crystal  system  functional  remark  result
the gas-phase ion-pair formation e⁻ + Ge(O)Me → GeO⁻ + CH3⁺ + e⁻  -  r2SCAN-D4//ωB97X-D3(BJ)  not checked against measurements  thermochemical onset at 0 K 10.38 eV
anatase-type TiO2 with Ti-site co-doping by 1 Al and 1 P per 8 formula units  most stable of the configurations tested, unstressed, P1 space group  LDA  not checked against measurements  calculated band-gap energy 2.07 eV
the gas-phase dissociation WO2(NMe2)2⁺ → WO(NMe2)2⁺ + O  -  ωB97M-V//ωB97X-D3(BJ)  not checked against measurements  dissociation energy D_0 5.26 eV
aqueous [Zn(C4H4NO2)(H2O)5]⁺  octahedral, singlet, ligand bound by 1 amide N; ligand, in any protonation state: succinimidate  B3LYP-D4/C-PCM with 12 explicit outer waters  -  mean bond length from Zn to the ligand's amide N 2.127 Å; mean Zn–O(water) bond distance 2.168 angstrom; no. of H-bonds donated to outer H₂O 8; number of hydrogen bonds accepted from outer-sphere water molecules 7